Simulation summary

r²SCAN predicts that a Ga atom (bonded to 4 O; 3.38 Å from the defect) at interstitial H (charge -1; as a hydroxyl; nearest metals Zn at 2.5 Å, Ga at 2.8 Å, In at 2.9 Å, Zn at 3.0 Å and Ga at 3.1 Å) in a-InGaZnO4 (cooling rate 270 K/ps) (remark: not checked against measurements; a learned potential made the glass; metals trap two of the electrons, and in HSE06 such forms are almost never as stable as charge +1; includes a lasting rearrangement of the glass; without the cell's charged background, about 0.2 eV higher per unit of positive charge; with the core hole its sign may differ) has an initial-state Ga 1s core-level shift (CLS) from the mean Ga binding energy in the defect-free film of -0.05 eV and an initial-state contribution to the Ga 1s binding energy shift, referenced to the same atom with no defect present of -0.01 eV.